DFT results

[PBE] Pd2AsPBr2 (space group No. 4): a = 5.867 Å, b lattice parameter = 6.870 Å, lattice parameter c = 6.820 Å, calculated density = 5.782 g/cm^3, mean nearest-neighbour (NN) spacing = 2.366 Å, conventional unit cell angle β = 90.42 degrees
[PBE+D3(BJ)] platinum diselenide, nanosheet, bilayer, parallel stacking, Se over Se: a = 3.704 Å, mean nearest-neighbour (NN) spacing = 2.517 Å, vertical distance between the top and bottom atoms = 8.828 Å, center-to-center interlayer distance = 6.173 Å